According to PET-MAD-S 1.6 (machine-learned potential), Al12As8PSb3 (#8) has an atomic volume of 24.2 Å³ per atom.